Computed values

formula	symmetry	case	functional	result
Mo₃Si₅C₈	R3m	P_Si center (site 4 of 5), 20% P doping	DFT (r2SCAN)	lattice parameter a 3.064 angstrom; length of lattice vector c 65.84 angstrom; mean distance between the dopant and its 4 nearest neighbours 1.857 angstrom; relative change in volume per atom -1.258 %
In₃Se₂	R3̄m	-	DFT (r2SCAN)	lattice parameter a 4.109 angstrom; length of lattice vector c 27.68 angstrom
MoRu4Co3	Cmm2	Ta substituting for Mo, 1 in 4	DFT (r2SCAN)	lattice parameter a 5.340 angstrom; lattice constant b 8.339 angstrom; length of lattice vector c 4.608 angstrom; mean distance between the dopant and its 12 nearest neighbours 2.663 angstrom; relative change in volume per atom 0.597 %
Hg₂MgS₃	Cmc2₁	P_S center (next to 3 Hg and 1 Mg), 1-in-18 replacement	DFT (r2SCAN)	lattice parameter a 12.33 angstrom; lattice constant b 7.124 angstrom; length of lattice vector c 6.788 angstrom; mean distance between the dopant and its 4 nearest neighbours 2.464 angstrom; relative change in volume per atom 0.052 %
SrBeF₄ (strontium fluoroberyllate)	P2₁/c	Mg_Be center, 1-in-8 replacement	hybrid DFT (HSE06)	lattice parameter a 5.519 angstrom; lattice constant b 8.225 angstrom; length of lattice vector c 8.565 angstrom; mean distance between the dopant and its 4 nearest neighbours 1.862 angstrom; relative change in volume per atom 2.764 %
Pd₃Ca₂Si	R3̄m	Ge_Si center, 12.5% Ge doping	DFT (r2SCAN)	lattice parameter a 5.603 angstrom; length of lattice vector c 12.08 angstrom; mean distance between the dopant and its 6 nearest neighbours 2.645 angstrom; relative change in volume per atom 0.363 %
Ta3Ru	P4/mmm	Au substituting for Ru, 1 in 8	DFT (PBEsol)	lattice parameter a 3.206 angstrom; length of lattice vector c 6.460 angstrom; mean distance between the dopant and its 8 nearest neighbours 2.792 angstrom; relative change in volume per atom 0.794 %
Ga₅As₃Se₃	Pmm2	-	DFT (r2SCAN)	lattice parameter a 3.954 angstrom; lattice constant b 11.84 angstrom; length of lattice vector c 5.652 angstrom
ZnK₄Sb₂	R3̄m	Ag_Zn center, 1-in-4 replacement	DFT (r2SCAN)	lattice parameter a 5.973 angstrom; length of lattice vector c 29.16 angstrom; mean distance between the dopant and its 2 nearest neighbours 2.621 angstrom; relative change in volume per atom 0.233 %
AuCaSrSi₃	Fmmm	-	DFT (r2SCAN)	lattice parameter a 8.293 angstrom; lattice constant b 9.058 angstrom; length of lattice vector c 14.35 angstrom
ZnCuSrGe₂	-	(100) surface slab, thickness ≈ 9 Å, indices referred to the ordered cell	DFT (PBEsol)	lattice parameter a 4.279 angstrom; lattice constant b 10.34 angstrom; average distance from each atom to its closest neighbor 2.611 angstrom; thickness between the outermost atoms 6.705 angstrom
V₃Si₂	P4/mbm	-	DFT (r2SCAN)	lattice parameter a 6.331 angstrom; length of lattice vector c 3.241 angstrom; D_calc 5.343 g/cc; average distance from each atom to its closest neighbor 2.396 angstrom; minimum atomic pair distance r_min 2.345 angstrom
Sn₂AuCo	P3̄m1	Cu_Au center, 11.1% Cu doping	DFT (r2SCAN)	lattice parameter a 4.082 angstrom; length of lattice vector c 5.298 angstrom; mean distance between the dopant and its 8 nearest neighbours 2.724 angstrom; relative change in volume per atom -0.825 %
Pt₂CoFe	Pmmm	-	DFT (PBEsol)	lattice parameter a 2.674 angstrom; lattice constant b 3.685 angstrom; length of lattice vector c 5.356 angstrom; D_calc 15.89 g/cc; average distance from each atom to its closest neighbor 2.638 angstrom; minimum atomic pair distance r_min 2.634 angstrom
AlTaC2	P3m1	-	DFT (r2SCAN)	lattice parameter a 3.561 angstrom; length of lattice vector c 4.510 angstrom
In₃AuRh₂Y₃	P31m	-	DFT (r2SCAN)	lattice parameter a 7.649 angstrom; length of lattice vector c 3.857 angstrom